Relaxed structures from a DFT study of O on P's site at the In core of the 90° Shockley partial in InP (F-43m)

They can include metastable forms and reference structures, such as a clean host or a free molecule. Learned potentials proposed many of the starting structures, and made any amorphous part.

The defect in the dipole's cell (In288OP287, charge +1), relaxed in r2SCAN:
576
Lattice="20.4103 -20.5032 0.021 22.9027 20.5032 -0.0398 0 0 16.707" pbc="T T T"
P 11.418 -10.664 0.023
In 21.093 -9.826 0.004
P 21.14 -7.266 0.004
P 28.304 -7.268 0
In 8.948 -6.351 0.011
In 23.55 -6.405 0.004
In 30.703 -6.433 0.023
P 30.782 -3.866 0.009
P 37.692 -3.929 0
P 23.697 -3.844 -0.002
In 3.965 -2.979 0.004
In 18.933 -2.989 -0.001
P 19.356 -0.454 -0.009
P 3.545 -0.438 0.049
In 8.163 0.406 0.005
P 36.884 2.939 -0.006
P 22.064 2.986 -0.009
In 17.358 3.898 -0.008
In 24.483 3.865 -0.012
P 17.435 6.441 0.004
P 24.597 6.42 -0.006
P 31.884 6.364 0.04
In 12.66 7.262 -0.017
In 19.829 7.28 -0.004
In 27.018 7.268 0
In 34.308 7.255 -0.005
P 12.65 9.8 -0.011
P 19.839 9.831 0.003
P 27.053 9.831 -0.006
In 15.045 10.631 0.035
In 22.236 10.693 -0.01
In 29.472 10.69 0.007
P 22.183 13.251 -0.016
P 29.442 13.256 -0.016
In 17.393 14.026 -0.003
In 24.588 14.104 -0.022
In 19.637 17.493 -0.031
In 31.868 3.784 0.115
P 15.006 13.178 0.089
In 14.542 0.589 0.192
In 33.185 -3.088 0.289
P 33.931 -0.615 0.903
In 12.044 0.594 1.438
P 36.004 -0.626 1.743
P 12.747 -3.711 1.918
In 12.67 -6.292 2.025
P 30.049 -0.497 2.007
In 25.382 0.445 1.993
In 40.853 0.449 2.034
P 11.416 3.033 2.022
In 6.765 3.889 1.992
In 9.07 7.297 2.038
In 23.226 17.512 2.047
P 22.849 20.06 2.037
P 17.654 -17.503 2.081
In 20.073 -16.652 2.078
P 19.929 -14.099 2.086
P 27.097 -14.071 2.058
In 15.036 -13.266 2.099
In 22.336 -13.252 2.083
P 15.04 -10.686 2.094
P 22.297 -10.696 2.083
P 29.451 -10.67 2.08
In 31.862 -9.891 2.092
In 10.213 -9.755 2.114
In 17.468 -9.826 2.097
In 24.7 -9.849 2.077
P 31.846 -7.356 2.095
P 17.52 -7.259 2.101
P 24.729 -7.289 2.081
P 10.227 -7.165 2.098
In 19.947 -6.409 2.095
In 27.122 -6.424 2.085
P 27.227 -3.866 2.076
P 5.224 -3.812 2.104
P 20.1 -3.847 2.1
In 36.515 -3.139 2.103
In 22.526 -2.975 2.084
In 29.623 -3.039 2.094
In 7.647 -2.912 2.136
In 15.277 -2.928 2.056
P 15.898 -0.439 2.115
P 22.941 -0.432 2.061
In 4.785 0.425 2.123
In 18.273 0.425 2.107
P 4.408 2.971 2.058
P 18.492 2.983 2.081
P 25.702 2.993 2.065
In 35.552 3.725 2.083
In 28.158 3.826 2.074
In 13.78 3.943 2.052
In 20.889 3.852 2.083
P 35.512 6.323 2.071
P 21.001 6.409 2.086
P 28.241 6.394 2.082
P 13.841 6.475 2.085
In 30.675 7.244 2.132
In 16.247 7.265 2.095
In 23.402 7.28 2.085
P 16.246 9.809 2.117
P 23.435 9.84 2.082
P 30.705 9.826 2.095
In 18.638 10.663 2.094
In 25.846 10.699 2.082
P 18.587 13.215 2.095
P 25.812 13.262 2.071
In 20.972 14.087 2.076
In 28.227 14.129 2.077
P 20.839 16.644 2.057
In 34.228 -6.536 2.224
P 7.24 -0.369 2.231
P 33.038 2.887 2.253
P 34.166 -3.999 2.412
In 32.351 0.419 2.652
P 12.307 -0.419 3.833
In 28.827 0.429 4.039
In 37.088 0.431 3.991
P 13.859 -7.178 4.147
In 11.638 -2.886 4.082
P 26.442 -0.441 4.131
P 39.569 -0.434 4.053
In 1.137 0.431 4.146
P 14.913 2.972 4.125
P 36.87 2.976 4.148
P 7.867 3.11 4.141
In 39.317 3.839 4.129
In 10.257 3.943 4.117
P 10.261 6.483 4.12
P 24.438 16.65 4.141
In 19.64 17.528 4.133
P 21.249 -17.52 4.178
In 23.647 -16.662 4.181
P 16.29 -14.104 4.179
P 23.519 -14.113 4.177
In 18.714 -13.253 4.178
In 25.913 -13.265 4.171
P 11.418 -10.67 4.195
P 18.688 -10.693 4.177
P 25.865 -10.714 4.174
In 28.254 -9.867 4.172
In 13.834 -9.764 4.17
In 21.103 -9.842 4.176
P 21.146 -7.283 4.175
P 28.25 -7.328 4.176
In 30.662 -6.59 4.189
In 16.311 -6.363 4.182
In 23.555 -6.425 4.172
In 9.027 -6.234 4.193
P 30.641 -4.067 4.167
P 23.691 -3.864 4.168
P 37.706 -3.901 4.204
P 16.427 -3.799 4.189
P 9.061 -3.626 4.198
In 3.938 -2.992 4.183
In 18.897 -2.966 4.179
In 26.091 -2.989 4.162
P 3.541 -0.447 4.167
P 19.351 -0.433 4.238
In 14.702 0.399 4.19
In 21.784 0.434 4.179
P 29.355 2.949 4.184
P 22.072 2.987 4.17
In 17.304 3.831 4.165
In 24.493 3.856 4.157
P 17.406 6.389 4.182
P 24.611 6.419 4.166
P 31.879 6.356 4.243
In 19.802 7.249 4.174
In 34.31 7.244 4.164
In 12.658 7.295 4.17
In 27.031 7.281 4.167
P 12.644 9.831 4.176
P 19.828 9.805 4.178
P 27.077 9.851 4.165
In 15.054 10.617 4.212
In 22.223 10.677 4.171
In 29.499 10.734 4.175
P 22.174 13.235 4.164
P 29.507 13.317 4.159
In 17.397 14.045 4.189
In 24.575 14.094 4.157
In 31.85 3.776 4.333
P 15.028 13.156 4.266
In 8.358 0.593 4.366
In 32.926 -3.122 4.491
P 32.251 -0.633 5.13
In 10.839 0.582 5.637
P 30.172 -0.631 5.951
P 36.121 -0.5 6.134
In 40.821 0.434 6.146
In 29.583 -3.126 6.241
In 25.352 0.459 6.248
P 11.424 3.031 6.175
In 13.813 3.861 6.226
In 28.124 3.857 6.245
P 13.834 6.415 6.239
In 9.074 7.283 6.218
P 25.801 13.244 6.243
In 20.973 14.094 6.249
In 28.215 14.107 6.24
P 20.836 16.654 6.225
In 23.224 17.523 6.228
P 22.853 20.075 6.191
P 17.631 -17.514 6.267
In 20.057 -16.664 6.279
P 19.919 -14.109 6.273
P 27.097 -14.076 6.28
In 22.328 -13.261 6.273
In 15.078 -13.22 6.265
P 15.055 -10.652 6.254
P 22.288 -10.704 6.271
P 29.454 -10.678 6.261
In 24.692 -9.858 6.271
In 31.857 -9.874 6.289
In 10.214 -9.758 6.283
In 17.484 -9.815 6.26
P 17.531 -7.255 6.254
P 24.715 -7.3 6.269
P 31.846 -7.335 6.3
P 10.226 -7.167 6.283
In 27.109 -6.451 6.267
In 19.957 -6.408 6.259
In 12.669 -6.3 6.261
P 20.106 -3.852 6.254
P 27.19 -3.898 6.263
P 5.202 -3.84 6.263
P 12.738 -3.715 6.263
In 22.531 -2.984 6.255
In 36.507 -3.048 6.275
In 7.613 -2.918 6.266
In 15.244 -2.912 6.301
P 6.989 -0.427 6.302
P 22.946 -0.443 6.265
In 4.622 0.421 6.292
In 18.105 0.431 6.311
P 4.396 2.978 6.266
P 18.459 2.978 6.268
P 25.683 3.003 6.255
In 20.872 3.837 6.256
In 35.645 3.848 6.275
In 6.764 3.882 6.296
P 20.992 6.398 6.262
P 28.23 6.417 6.263
P 35.561 6.409 6.252
In 16.23 7.247 6.271
In 23.397 7.265 6.254
In 30.662 7.27 6.307
P 16.242 9.795 6.298
P 23.431 9.826 6.257
P 30.7 9.845 6.271
In 18.636 10.648 6.267
In 25.842 10.682 6.253
P 18.594 13.2 6.267
In 34.238 -6.528 6.369
P 15.639 -0.372 6.42
P 33.224 2.945 6.431
P 34.19 -3.985 6.486
In 33.842 0.467 6.822
P 10.561 -0.448 8.009
In 29.126 0.438 8.193
In 37.358 0.405 8.167
In 28.277 -9.82 8.344
P 13.893 -7.224 8.327
In 16.336 -6.397 8.348
P 16.484 -3.842 8.344
P 23.696 -3.844 8.348
In 18.931 -2.989 8.35
In 26.101 -2.96 8.343
In 11.269 -2.912 8.255
P 39.743 -0.455 8.275
P 26.639 -0.432 8.261
In 21.755 0.435 8.333
P 36.884 2.939 8.344
P 22.062 2.985 8.345
P 29.39 2.979 8.311
In 10.289 3.902 8.263
In 24.48 3.864 8.342
In 39.299 3.854 8.32
P 10.256 6.445 8.301
P 24.596 6.419 8.348
In 12.657 7.252 8.323
In 34.308 7.256 8.345
P 12.649 9.791 8.34
P 27.052 9.83 8.348
In 22.234 10.692 8.346
P 22.182 13.25 8.34
P 29.439 13.254 8.339
In 24.587 14.104 8.333
P 24.457 16.662 8.316
In 19.637 17.492 8.321
P 21.275 -17.516 8.378
In 23.686 -16.66 8.4
P 16.285 -14.091 8.359
P 23.527 -14.109 8.371
In 25.92 -13.254 8.373
In 18.706 -13.238 8.357
P 11.418 -10.663 8.374
P 18.678 -10.678 8.355
P 25.889 -10.696 8.366
In 13.844 -9.796 8.351
In 21.092 -9.826 8.353
P 21.14 -7.267 8.354
P 28.303 -7.268 8.356
In 8.945 -6.351 8.376
In 23.55 -6.406 8.35
In 30.703 -6.433 8.377
P 30.782 -3.867 8.364
P 37.691 -3.931 8.352
P 8.841 -3.788 8.385
In 3.965 -2.977 8.36
P 19.345 -0.452 8.352
P 3.53 -0.438 8.415
In 1.104 0.427 8.356
In 8.181 0.403 8.374
P 7.942 2.978 8.41
P 14.953 3.116 8.363
In 17.343 3.899 8.361
P 17.429 6.441 8.364
P 31.884 6.364 8.392
In 19.824 7.278 8.353
In 27.017 7.268 8.354
P 19.837 9.829 8.36
In 15.043 10.626 8.386
In 29.471 10.689 8.362
P 15.005 13.174 8.442
In 17.391 14.024 8.35
In 31.868 3.785 8.465
In 33.184 -3.088 8.643
In 14.531 0.599 8.555
P 33.932 -0.616 9.255
In 12.028 0.589 9.798
P 36.005 -0.629 10.095
P 12.751 -3.708 10.284
In 25.384 0.446 10.345
P 17.632 -17.508 10.44
In 20.041 -16.648 10.442
P 19.916 -14.095 10.445
In 15.033 -13.265 10.449
In 22.319 -13.239 10.445
P 15.038 -10.686 10.444
P 22.288 -10.685 10.44
P 29.45 -10.672 10.431
In 31.863 -9.899 10.442
In 17.466 -9.825 10.446
In 24.687 -9.826 10.436
P 31.845 -7.363 10.448
P 24.724 -7.273 10.438
In 19.947 -6.408 10.444
In 27.12 -6.421 10.438
In 12.674 -6.292 10.385
P 27.227 -3.864 10.429
P 20.101 -3.848 10.449
In 22.526 -2.974 10.433
In 29.623 -3.038 10.447
In 15.281 -2.934 10.411
P 30.05 -0.497 10.36
P 22.942 -0.432 10.411
In 40.839 0.445 10.39
P 11.336 3.015 10.388
P 18.489 2.979 10.439
P 25.704 2.993 10.417
In 35.548 3.724 10.432
In 28.16 3.827 10.426
In 13.724 3.932 10.438
In 20.888 3.85 10.438
P 35.509 6.321 10.421
P 21.001 6.408 10.44
P 28.242 6.395 10.436
P 13.818 6.462 10.438
In 9.069 7.302 10.374
In 23.402 7.281 10.438
P 23.438 9.842 10.436
P 30.706 9.826 10.449
In 18.628 10.655 10.449
In 25.85 10.705 10.435
P 18.58 13.208 10.449
P 25.82 13.271 10.425
In 20.967 14.081 10.43
In 28.237 14.146 10.429
P 20.833 16.637 10.411
In 23.22 17.506 10.401
P 22.832 20.052 10.394
P 27.12 -14.12 10.472
In 10.216 -9.759 10.468
P 17.52 -7.259 10.45
P 10.233 -7.17 10.454
P 5.239 -3.787 10.462
In 36.513 -3.143 10.456
In 7.658 -2.863 10.525
P 15.872 -0.439 10.484
In 4.757 0.421 10.487
In 18.256 0.423 10.469
P 4.487 2.979 10.494
In 30.676 7.243 10.485
In 16.23 7.254 10.453
P 16.235 9.799 10.471
In 34.226 -6.54 10.577
P 7.234 -0.287 10.626
P 33.036 2.887 10.604
In 6.881 3.834 10.587
P 34.165 -4.002 10.765
In 32.352 0.418 11.004
P 12.248 -0.403 12.213
In 37.08 0.428 12.345
In 11.639 -2.887 12.447
P 39.559 -0.442 12.409
In 28.828 0.43 12.392
P 21.228 -17.525 12.532
In 23.612 -16.655 12.538
P 16.278 -14.104 12.532
P 23.51 -14.104 12.532
In 18.698 -13.247 12.531
In 25.898 -13.236 12.521
P 11.421 -10.675 12.548
P 18.679 -10.688 12.53
P 25.856 -10.695 12.527
In 28.251 -9.865 12.522
In 13.836 -9.768 12.524
In 21.091 -9.832 12.529
P 21.142 -7.275 12.528
P 28.249 -7.327 12.528
P 13.864 -7.183 12.502
In 30.662 -6.591 12.541
In 16.316 -6.369 12.535
In 23.548 -6.41 12.525
In 9.03 -6.242 12.546
P 30.641 -4.068 12.52
P 23.689 -3.853 12.521
P 16.435 -3.805 12.541
In 3.93 -2.999 12.536
In 18.903 -2.971 12.532
In 26.092 -2.986 12.516
P 3.515 -0.462 12.521
P 26.443 -0.439 12.484
In 1.116 0.425 12.501
In 21.787 0.433 12.53
P 29.356 2.95 12.537
P 14.898 2.97 12.485
P 22.079 2.985 12.52
P 36.854 2.972 12.502
O 7.903 3.241 12.511
In 17.297 3.827 12.518
In 39.295 3.84 12.482
In 10.096 3.876 12.456
In 24.498 3.857 12.509
P 10.193 6.424 12.468
P 17.4 6.385 12.536
P 24.613 6.42 12.519
In 12.614 7.243 12.522
In 19.799 7.245 12.527
In 34.311 7.24 12.517
In 27.033 7.283 12.52
P 12.617 9.79 12.529
P 19.825 9.801 12.531
P 27.079 9.854 12.518
In 22.221 10.673 12.524
In 29.501 10.737 12.528
P 22.172 13.231 12.517
P 29.509 13.322 12.512
In 17.385 14.033 12.542
In 24.574 14.088 12.51
P 24.432 16.643 12.494
In 19.633 17.52 12.486
P 37.698 -3.912 12.558
P 9.072 -3.63 12.555
P 19.354 -0.438 12.588
In 14.67 0.4 12.557
P 31.88 6.355 12.597
In 15.03 10.593 12.565
P 15.016 13.136 12.618
In 8.386 0.833 12.686
In 31.85 3.776 12.686
In 32.926 -3.123 12.844
P 32.251 -0.634 13.482
In 10.89 0.694 14.039
P 30.172 -0.631 14.303
In 6.862 3.837 14.425
P 36.12 -0.502 14.49
In 40.812 0.43 14.499
P 4.471 2.969 14.541
P 11.382 3.136 14.519
P 22.842 20.068 14.547
P 17.608 -17.519 14.615
In 20.025 -16.661 14.622
P 19.906 -14.105 14.622
P 27.118 -14.119 14.571
In 15.074 -13.221 14.622
In 22.311 -13.249 14.619
P 15.055 -10.655 14.61
P 22.279 -10.693 14.621
P 29.451 -10.673 14.612
In 31.857 -9.876 14.643
In 10.217 -9.764 14.636
In 17.482 -9.816 14.618
In 24.677 -9.835 14.618
P 17.533 -7.257 14.611
P 24.71 -7.283 14.619
P 10.232 -7.174 14.633
In 19.957 -6.407 14.617
In 27.109 -6.449 14.62
In 12.675 -6.306 14.615
P 20.108 -3.852 14.61
P 27.19 -3.896 14.616
P 5.214 -3.824 14.613
P 12.749 -3.719 14.615
In 29.583 -3.125 14.594
In 22.532 -2.982 14.612
In 36.505 -3.05 14.629
In 7.62 -2.884 14.593
P 7.024 -0.368 14.58
P 22.95 -0.442 14.616
In 4.627 0.402 14.625
In 25.356 0.46 14.6
P 18.47 2.974 14.61
P 25.686 3.005 14.608
In 20.881 3.837 14.604
In 35.641 3.847 14.633
In 13.811 3.894 14.573
In 28.127 3.857 14.599
P 13.83 6.436 14.596
P 20.996 6.398 14.613
P 28.232 6.418 14.616
P 35.558 6.408 14.608
In 9.072 7.294 14.578
In 16.232 7.254 14.624
In 23.401 7.268 14.606
P 23.435 9.829 14.609
P 30.701 9.845 14.623
In 18.634 10.648 14.619
In 25.846 10.688 14.606
P 18.591 13.199 14.62
P 25.809 13.251 14.596
In 20.97 14.092 14.601
In 28.224 14.119 14.595
P 20.831 16.651 14.579
In 23.219 17.518 14.58
P 31.845 -7.338 14.652
In 34.237 -6.531 14.721
In 15.256 -2.92 14.654
In 18.112 0.428 14.659
In 30.663 7.27 14.661
P 16.238 9.799 14.651
P 34.189 -3.987 14.84
P 15.645 -0.38 14.765
P 33.221 2.943 14.786
In 33.842 0.466 15.177
P 10.549 -0.429 16.344
In 29.126 0.438 16.547
In 37.358 0.405 16.523
In 11.273 -2.905 16.591
P 39.743 -0.454 16.634
P 26.639 -0.432 16.616
P 7.946 2.981 16.585
P 21.274 -17.518 16.686
In 23.684 -16.665 16.674
P 16.285 -14.091 16.715
P 23.528 -14.112 16.693
In 25.919 -13.252 16.672
In 18.706 -13.238 16.715
P 18.678 -10.678 16.712
P 25.888 -10.695 16.686
In 13.845 -9.8 16.706
In 28.278 -9.821 16.701
P 13.896 -7.229 16.681
In 16.338 -6.399 16.705
P 8.847 -3.788 16.706
P 16.487 -3.844 16.701
In 26.101 -2.96 16.698
In 1.115 0.426 16.697
In 21.763 0.436 16.684
P 29.39 2.979 16.667
P 14.975 3.106 16.682
In 10.289 3.926 16.666
In 39.3 3.854 16.679
P 10.255 6.465 16.661
P 24.457 16.662 16.666
